First-principles data

LAK + Boltzmann transport with a constant mean free path predicts that 3R-Ta2CS2 (r2SCAN lattice parameters and atomic positions) (remark: not checked against measurements; without dispersion, so weakly bound layers or chains may lie too far apart) has a Δρ⊥/ρ0 (orbital, averaged over three axes, Bλ = 100 T·nm) of 1.5 %, a Δρ⊥/ρ0 (orbital, averaged over three axes, Bλ = 1000 T·nm) of 52 %, an orbital magnetoresistance with field parallel to current (average of three axes, B times mean free path = 100 T nm) of 0.94 % and an orbital magnetoresistance with field parallel to current (average of three axes, B times mean free path = 1000 T nm) of 26 %.
PBEsol + Boltzmann transport with a constant mean free path predicts that Pd5HgAs [P4/mmm, No. 123] (r2SCAN lattice parameters and atomic positions) (remark: not checked against measurements) has a Δρ⊥/ρ0 (orbital, averaged over three axes, Bλ = 100 T·nm) of 1.7 %, a Δρ⊥/ρ0 (orbital, averaged over three axes, Bλ = 1000 T·nm) of 43 %, an orbital magnetoresistance with field parallel to current (average of three axes, B times mean free path = 100 T nm) of 0.75 % and an orbital magnetoresistance with field parallel to current (average of three axes, B times mean free path = 1000 T nm) of 18 %.
HSE06 + Boltzmann transport with a constant mean free path gives Heusler ScPd2Sn (r2SCAN lattice parameters and atomic positions) (remark: not checked against measurements) a Δρ⊥/ρ0 (orbital, averaged over three axes, Bλ = 100 T·nm) of 0.98 %, a Δρ⊥/ρ0 (orbital, averaged over three axes, Bλ = 1000 T·nm) of 31 %, an orbital magnetoresistance with field parallel to current (average of three axes, B times mean free path = 100 T nm) of 0.67 % and an orbital magnetoresistance with field parallel to current (average of three axes, B times mean free path = 1000 T nm) of 20 %.
r2SCAN + Boltzmann transport with a constant mean free path predicts that Hg3Tl [Pm-3m] (r2SCAN structure) (remark: not checked against measurements) has a Δρ⊥/ρ0 (orbital, averaged over three axes, Bλ = 100 T·nm) of 1.6 %, a Δρ⊥/ρ0 (orbital, averaged over three axes, Bλ = 1000 T·nm) of 28 %, an orbital magnetoresistance with field parallel to current (average of three axes, B times mean free path = 100 T nm) of 1.2 % and an orbital magnetoresistance with field parallel to current (average of three axes, B times mean free path = 1000 T nm) of 16 %.
LAK + Boltzmann transport with a constant mean free path gives L12 ZrRh3 (r2SCAN lattice parameters and atomic positions) (remark: not checked against measurements) a Δρ⊥/ρ0 (orbital, averaged over three axes, Bλ = 100 T·nm) of 0.36 %, a Δρ⊥/ρ0 (orbital, averaged over three axes, Bλ = 1000 T·nm) of 18 %, an orbital magnetoresistance with field parallel to current (average of three axes, B times mean free path = 100 T nm) of 0.17 % and an orbital magnetoresistance with field parallel to current (average of three axes, B times mean free path = 1000 T nm) of 3.9 %.
LAK + Boltzmann transport with a constant mean free path predicts that beta-LuAlB4 (r2SCAN-optimized geometry with lattice parameters c < a < b) (remark: not checked against measurements) has a Δρ⊥/ρ0 (orbital, averaged over three axes, Bλ = 100 T·nm) of 3.5 %, a Δρ⊥/ρ0 (orbital, averaged over three axes, Bλ = 1000 T·nm) of 63 %, an orbital magnetoresistance with field parallel to current (average of three axes, B times mean free path = 100 T nm) of 1.9 % and an orbital magnetoresistance with field parallel to current (average of three axes, B times mean free path = 1000 T nm) of 25 %.
LAK + Boltzmann transport with a constant mean free path predicts that La3Nb2N6 [I4/mmm, No. 139] (r2SCAN lattice parameters and atomic positions) (remark: not checked against measurements) has a Δρ⊥/ρ0 (orbital, averaged over three axes, Bλ = 100 T·nm) of 0.93 %, a Δρ⊥/ρ0 (orbital, averaged over three axes, Bλ = 1000 T·nm) of 36 %, an orbital magnetoresistance with field parallel to current (average of three axes, B times mean free path = 100 T nm) of 0.51 % and an orbital magnetoresistance with field parallel to current (average of three axes, B times mean free path = 1000 T nm) of 9.0 %.
r2SCAN + Boltzmann transport with a constant mean free path gives Mg2Ir5GeB2 [P4/mbm, No. 127] (r2SCAN lattice parameters and atomic positions) (remark: not checked against measurements) a Δρ⊥/ρ0 (orbital, averaged over three axes, Bλ = 100 T·nm) of 3.7 %, a Δρ⊥/ρ0 (orbital, averaged over three axes, Bλ = 1000 T·nm) of 85 %, an orbital magnetoresistance with field parallel to current (average of three axes, B times mean free path = 100 T nm) of 2.5 % and an orbital magnetoresistance with field parallel to current (average of three axes, B times mean free path = 1000 T nm) of 46 %.
PBEsol + Boltzmann transport with a constant mean free path gives YCuAl [P-62m, No. 189] (r2SCAN lattice parameters and atomic positions) (remark: not checked against measurements) a Δρ⊥/ρ0 (orbital, averaged over three axes, Bλ = 100 T·nm) of 2.7 %, a Δρ⊥/ρ0 (orbital, averaged over three axes, Bλ = 1000 T·nm) of 51 %, an orbital magnetoresistance with field parallel to current (average of three axes, B times mean free path = 100 T nm) of 1.2 % and an orbital magnetoresistance with field parallel to current (average of three axes, B times mean free path = 1000 T nm) of 20 %.
LAK + Boltzmann transport with a constant mean free path gives Pt5AgP [P4/mmm] (r2SCAN structure) (remark: not checked against measurements; the lattice has imaginary phonons at 295 K in one or more functionals) a Δρ⊥/ρ0 (orbital, averaged over three axes, Bλ = 100 T·nm) of 2.2 %, a Δρ⊥/ρ0 (orbital, averaged over three axes, Bλ = 1000 T·nm) of 54 %, an orbital magnetoresistance with field parallel to current (average of three axes, B times mean free path = 100 T nm) of 0.80 % and an orbital magnetoresistance with field parallel to current (average of three axes, B times mean free path = 1000 T nm) of 17 %.
LAK + Boltzmann transport with a constant mean free path predicts that CaPdPb [Pnma, No. 62] (at the r2SCAN equilibrium geometry, lattice constants ordered b < a < c) (remark: not checked against measurements) has a Δρ⊥/ρ0 (orbital, averaged over three axes, Bλ = 100 T·nm) of 2.3 %, a Δρ⊥/ρ0 (orbital, averaged over three axes, Bλ = 1000 T·nm) of 45 %, an orbital magnetoresistance with field parallel to current (average of three axes, B times mean free path = 100 T nm) of 0.73 % and an orbital magnetoresistance with field parallel to current (average of three axes, B times mean free path = 1000 T nm) of 14 %.
r2SCAN + Boltzmann transport with a constant mean free path gives RuB2 [Pmmn] (r2SCAN structure, axes a < c < b) (remark: not checked against measurements) a Δρ⊥/ρ0 (orbital, averaged over three axes, Bλ = 100 T·nm) of 0.54 %, a Δρ⊥/ρ0 (orbital, averaged over three axes, Bλ = 1000 T·nm) of 24 %, an orbital magnetoresistance with field parallel to current (average of three axes, B times mean free path = 100 T nm) of 0.14 % and an orbital magnetoresistance with field parallel to current (average of three axes, B times mean free path = 1000 T nm) of 4.3 %.
r2SCAN + Boltzmann transport with a constant mean free path predicts that NaBi [P4/mmm, No. 123] (r2SCAN lattice parameters and atomic positions) (remark: not checked against measurements; without dispersion, so weakly bound layers or chains may lie too far apart; the lattice has imaginary phonons at 295 K in one or more functionals) has a Δρ⊥/ρ0 (orbital, averaged over three axes, Bλ = 100 T·nm) of 1.5 %, a Δρ⊥/ρ0 (orbital, averaged over three axes, Bλ = 1000 T·nm) of 29 %, an orbital magnetoresistance with field parallel to current (average of three axes, B times mean free path = 100 T nm) of 0.38 % and an orbital magnetoresistance with field parallel to current (average of three axes, B times mean free path = 1000 T nm) of 6.0 %.
LAK + Boltzmann transport with a constant mean free path gives LaAg2Si2 [I4/mmm] (r2SCAN structure) (remark: not checked against measurements) a Δρ⊥/ρ0 (orbital, averaged over three axes, Bλ = 100 T·nm) of 0.64 %, a Δρ⊥/ρ0 (orbital, averaged over three axes, Bλ = 1000 T·nm) of 19 %, an orbital magnetoresistance with field parallel to current (average of three axes, B times mean free path = 100 T nm) of 0.41 % and an orbital magnetoresistance with field parallel to current (average of three axes, B times mean free path = 1000 T nm) of 14 %.
r2SCAN with spin–orbit coupling + Boltzmann transport with a constant mean free path gives Pt2NiGe [Fmmm, No. 69] (r2SCAN-relaxed structure, a < b < c) (remark: not checked against measurements) a Δρ⊥/ρ0 (orbital, averaged over three axes, Bλ = 100 T·nm) of 2.8 %, a Δρ⊥/ρ0 (orbital, averaged over three axes, Bλ = 1000 T·nm) of 95 %, an orbital magnetoresistance with field parallel to current (average of three axes, B times mean free path = 100 T nm) of 1.1 % and an orbital magnetoresistance with field parallel to current (average of three axes, B times mean free path = 1000 T nm) of 18 %.
r2SCAN with spin–orbit coupling + Boltzmann transport with a constant mean free path predicts that NbGa3 [I4/mmm] (r2SCAN structure) (remark: not checked against measurements) has a Δρ⊥/ρ0 (orbital, averaged over three axes, Bλ = 100 T·nm) of 2.7 %, a Δρ⊥/ρ0 (orbital, averaged over three axes, Bλ = 1000 T·nm) of 79 %, an orbital magnetoresistance with field parallel to current (average of three axes, B times mean free path = 100 T nm) of 0.57 % and an orbital magnetoresistance with field parallel to current (average of three axes, B times mean free path = 1000 T nm) of 6.9 %.
HSE06 + Boltzmann transport with a constant mean free path predicts that Nb5Ga13 [Cmmm] (r2SCAN structure, axes c < a < b) (remark: not checked against measurements) has a Δρ⊥/ρ0 (orbital, averaged over three axes, Bλ = 100 T·nm) of 3.9 %, a Δρ⊥/ρ0 (orbital, averaged over three axes, Bλ = 1000 T·nm) of 97 %, an orbital magnetoresistance with field parallel to current (average of three axes, B times mean free path = 100 T nm) of 1.3 % and an orbital magnetoresistance with field parallel to current (average of three axes, B times mean free path = 1000 T nm) of 18 %.
LAK + Boltzmann transport with a constant mean free path gives YNiSi3 [Cmmm, No. 65] (r²SCAN geometry, a < c < b setting) (remark: not checked against measurements) a Δρ⊥/ρ0 (orbital, averaged over three axes, Bλ = 100 T·nm) of 2.3 %, a Δρ⊥/ρ0 (orbital, averaged over three axes, Bλ = 1000 T·nm) of 58 %, an orbital magnetoresistance with field parallel to current (average of three axes, B times mean free path = 100 T nm) of 0.96 % and an orbital magnetoresistance with field parallel to current (average of three axes, B times mean free path = 1000 T nm) of 19 %.
r2SCAN + Boltzmann transport with a constant mean free path gives Hf5Pd9P7 [Amm2] (r2SCAN structure, axes a < c < b) (remark: not checked against measurements) a Δρ⊥/ρ0 (orbital, averaged over three axes, Bλ = 100 T·nm) of 3.2 %, a Δρ⊥/ρ0 (orbital, averaged over three axes, Bλ = 1000 T·nm) of 72 %, an orbital magnetoresistance with field parallel to current (average of three axes, B times mean free path = 100 T nm) of 1.2 % and an orbital magnetoresistance with field parallel to current (average of three axes, B times mean free path = 1000 T nm) of 25 %.
r2SCAN + Boltzmann transport with a constant mean free path predicts that Mg5In2 [Ibam, No. 72] (r2SCAN-optimized geometry with lattice parameters c < a < b) (remark: not checked against measurements) has a Δρ⊥/ρ0 (orbital, averaged over three axes, Bλ = 100 T·nm) of 4.7 %, a Δρ⊥/ρ0 (orbital, averaged over three axes, Bλ = 1000 T·nm) of 80 %, an orbital magnetoresistance with field parallel to current (average of three axes, B times mean free path = 100 T nm) of 2.4 % and an orbital magnetoresistance with field parallel to current (average of three axes, B times mean free path = 1000 T nm) of 28 %.
r2SCAN + Boltzmann transport with a constant mean free path predicts that Zr5Sn3 [P6_3/mcm, No. 193] (r2SCAN lattice parameters and atomic positions) (remark: not checked against measurements) has a Δρ⊥/ρ0 (orbital, averaged over three axes, Bλ = 100 T·nm) of 2.1 %, a Δρ⊥/ρ0 (orbital, averaged over three axes, Bλ = 1000 T·nm) of 46 %, an orbital magnetoresistance with field parallel to current (average of three axes, B times mean free path = 100 T nm) of 0.85 % and an orbital magnetoresistance with field parallel to current (average of three axes, B times mean free path = 1000 T nm) of 15 %.
HSE06 + Boltzmann transport with a constant mean free path gives ZrMoGe [Pnma, No. 62] (at the r2SCAN equilibrium geometry, lattice constants ordered b < a < c) (remark: not checked against measurements) a Δρ⊥/ρ0 (orbital, averaged over three axes, Bλ = 100 T·nm) of 3.2 %, a Δρ⊥/ρ0 (orbital, averaged over three axes, Bλ = 1000 T·nm) of 84 %, an orbital magnetoresistance with field parallel to current (average of three axes, B times mean free path = 100 T nm) of 1.3 % and an orbital magnetoresistance with field parallel to current (average of three axes, B times mean free path = 1000 T nm) of 27 %.
PBEsol + Boltzmann transport with a constant mean free path gives YNi3Ga2 [P6/mmm] (r2SCAN structure) (remark: not checked against measurements) a Δρ⊥/ρ0 (orbital, averaged over three axes, Bλ = 100 T·nm) of 3.5 %, a Δρ⊥/ρ0 (orbital, averaged over three axes, Bλ = 1000 T·nm) of 89 %, an orbital magnetoresistance with field parallel to current (average of three axes, B times mean free path = 100 T nm) of 1.9 % and an orbital magnetoresistance with field parallel to current (average of three axes, B times mean free path = 1000 T nm) of 34 %.
r2SCAN with spin–orbit coupling + Boltzmann transport with a constant mean free path gives YPtP [P-6m2, No. 187] (r2SCAN lattice parameters and atomic positions) (remark: not checked against measurements) a Δρ⊥/ρ0 (orbital, averaged over three axes, Bλ = 100 T·nm) of 0.92 %, a Δρ⊥/ρ0 (orbital, averaged over three axes, Bλ = 1000 T·nm) of 17 %, an orbital magnetoresistance with field parallel to current (average of three axes, B times mean free path = 100 T nm) of 0.077 % and an orbital magnetoresistance with field parallel to current (average of three axes, B times mean free path = 1000 T nm) of 2.9 %.
HSE06 + Boltzmann transport with a constant mean free path predicts that Ca2Zn3Sn6 [Cmcm, No. 63] (r2SCAN-optimized geometry with lattice parameters c < a < b) (remark: not checked against measurements) has a Δρ⊥/ρ0 (orbital, averaged over three axes, Bλ = 100 T·nm) of 10 %, a Δρ⊥/ρ0 (orbital, averaged over three axes, Bλ = 1000 T·nm) of 200 %, an orbital magnetoresistance with field parallel to current (average of three axes, B times mean free path = 100 T nm) of 4.5 % and an orbital magnetoresistance with field parallel to current (average of three axes, B times mean free path = 1000 T nm) of 54 %.
PBEsol + Boltzmann transport with a constant mean free path predicts that Y4PtGa12 [Im-3m, No. 229] (r2SCAN lattice parameters and atomic positions) (remark: not checked against measurements) has a Δρ⊥/ρ0 (orbital, averaged over three axes, Bλ = 100 T·nm) of 8.2 %, a Δρ⊥/ρ0 (orbital, averaged over three axes, Bλ = 1000 T·nm) of 200 %, an orbital magnetoresistance with field parallel to current (average of three axes, B times mean free path = 100 T nm) of 5.5 % and an orbital magnetoresistance with field parallel to current (average of three axes, B times mean free path = 1000 T nm) of 41 %.
HSE06 + Boltzmann transport with a constant mean free path gives LiAg2Al [Fm-3m] (r2SCAN structure) (remark: not checked against measurements) a Δρ⊥/ρ0 (orbital, averaged over three axes, Bλ = 100 T·nm) of 0.56 %, a Δρ⊥/ρ0 (orbital, averaged over three axes, Bλ = 1000 T·nm) of 18 %, an orbital magnetoresistance with field parallel to current (average of three axes, B times mean free path = 100 T nm) of 0.20 % and an orbital magnetoresistance with field parallel to current (average of three axes, B times mean free path = 1000 T nm) of 8.1 %.
HSE06 + Boltzmann transport with a constant mean free path predicts that Lu6Ni2Ga [Immm, No. 71] (r2SCAN-relaxed structure, a < b < c) (remark: not checked against measurements) has a Δρ⊥/ρ0 (orbital, averaged over three axes, Bλ = 100 T·nm) of 4.4 %, a Δρ⊥/ρ0 (orbital, averaged over three axes, Bλ = 1000 T·nm) of 110 %, an orbital magnetoresistance with field parallel to current (average of three axes, B times mean free path = 100 T nm) of 2.2 % and an orbital magnetoresistance with field parallel to current (average of three axes, B times mean free path = 1000 T nm) of 34 %.
PBEsol + Boltzmann transport with a constant mean free path gives Au5Sn [R32, No. 155] (r2SCAN lattice parameters and atomic positions) (remark: not checked against measurements) a Δρ⊥/ρ0 (orbital, averaged over three axes, Bλ = 100 T·nm) of 2.4 %, a Δρ⊥/ρ0 (orbital, averaged over three axes, Bλ = 1000 T·nm) of 54 %, an orbital magnetoresistance with field parallel to current (average of three axes, B times mean free path = 100 T nm) of 1.3 % and an orbital magnetoresistance with field parallel to current (average of three axes, B times mean free path = 1000 T nm) of 33 %.
HSE06 + Boltzmann transport with a constant mean free path gives CaNi4Sn2 [I4/mcm, No. 140] (r2SCAN lattice parameters and atomic positions) (remark: not checked against measurements) a Δρ⊥/ρ0 (orbital, averaged over three axes, Bλ = 100 T·nm) of 3.4 %, a Δρ⊥/ρ0 (orbital, averaged over three axes, Bλ = 1000 T·nm) of 50 %, an orbital magnetoresistance with field parallel to current (average of three axes, B times mean free path = 100 T nm) of 1.5 % and an orbital magnetoresistance with field parallel to current (average of three axes, B times mean free path = 1000 T nm) of 23 %.
r2SCAN + Boltzmann transport with a constant mean free path predicts that Sr5Sn3 [I4/mcm, No. 140] (r2SCAN lattice parameters and atomic positions) (remark: not checked against measurements; the structure isn't fully relaxed; its Fermi surface is small, so slight doping could change this greatly) has a Δρ⊥/ρ0 (orbital, averaged over three axes, Bλ = 100 T·nm) of 4.0 %, a Δρ⊥/ρ0 (orbital, averaged over three axes, Bλ = 1000 T·nm) of 140 %, an orbital magnetoresistance with field parallel to current (average of three axes, B times mean free path = 100 T nm) of 0.52 % and an orbital magnetoresistance with field parallel to current (average of three axes, B times mean free path = 1000 T nm) of 4.7 %.
HSE06 + Boltzmann transport with a constant mean free path predicts that LaNiIn4 [Cmcm, No. 63] (r²SCAN geometry, a < c < b setting) (remark: not checked against measurements) has a Δρ⊥/ρ0 (orbital, averaged over three axes, Bλ = 100 T·nm) of 3.2 %, a Δρ⊥/ρ0 (orbital, averaged over three axes, Bλ = 1000 T·nm) of 62 %, an orbital magnetoresistance with field parallel to current (average of three axes, B times mean free path = 100 T nm) of 1.6 % and an orbital magnetoresistance with field parallel to current (average of three axes, B times mean free path = 1000 T nm) of 23 %.